Computed values

| formula | space group | case | functional | work function [eV] |
|---|---|---|---|---|
| Ir3Rh3V2 | Amm2, No. 38 | (011) facet, top layer RhIr, then VRh | r2SCAN meta-GGA | 5.0 |
| Ga5Ba6N | R-3c, No. 167 | (10-11) facet, top layer Ga, then Ga, Ba, BaGa (out of Ba2Ga) and Ba | r2SCAN meta-GGA | 2.5 |